Calculated properties

At the DFT (PBEsol) level, CaCdZnS$_{3}$ [Cm] shows a m$_{e}$* of 0.23 mₑ.

According to r²SCAN+rVV10+SOC, Tl2Pb2S3 [C2/m] (+2% biaxial strain in the (001) plane) has a computed lowest direct bandgap of 0.725 eV.

According to HISS, MnSiO$_{3}$ [R$\bar{3}$] (+0.8% biaxial strain in the (0001) plane) has a magnetic moment of 0.00 μB per atom.

According to DFT (PBEsol), delafossite ScCuO$_{2}$ [R$\bar{3}$m] has a lowest zone-center optical phonon frequency (negative if imaginary) of 133.7 cm⁻¹.

At the rVV10 level, Tl$_{3}$SeCl [C2/m] shows an E$_{f}$ of -0.62 eV atom⁻¹.

At the r²SCAN+D4 level, Cd$_{3}$Al$_{2}$Se$_{6}$ [R3] (remark: doubtful: it includes the strain energy of another functional's geometry) shows an E$_{f}$ of -0.84 eV atom⁻¹.

At the HSE06 hybrid DFT level, wurtzite InN [P63mc] (-1.5% biaxial strain in the (10-10) plane) shows a computed lowest direct bandgap of 0.719 eV. As measured, unstrained InN (P63mc) has a band gap of 0.7 eV (approximate).

At the DFT (PBEsol) level, Mg6AlGa [P4/mmm] (remark: without LO-TO splitting) shows a highest-frequency Γ mode without LO–TO splitting of 271 cm⁻¹.

At the DFT (PBEsol) level, Mg$_{2}$YSbO$_{6}$ [R$\bar{3}$] shows a bulk modulus K of 141 GPa.

At the PET-OMAD-S (machine-learned potential) level, Hg$_{2}$Zn$_{4}$S$_{3}$Se$_{3}$ [P3m1] (remark: without LO-TO splitting) shows a highest-frequency Γ mode without LO–TO splitting of 326 cm⁻¹.

At the r2SCAN meta-GGA level, ordered Sc$_{0.5}$In$_{0.5}$N [P4/nmm] (+1.5% biaxial strain in the (001) plane) shows an a of 3.294 Å, a unit-cell parameter c of 9.071 Å, a density of 6.335 g/cm^3, a mean nearest-neighbor separation of 2.236 Å, a shortest bond length from N to its first coordination sphere of 2.185 Å and a largest N–ligand distance in the first coordination shell of 2.330 Å.

At the OFR2 level, Ni$_{5}$Ag [P4/mmm] shows a magnetic moment of 0.50 μB per atom.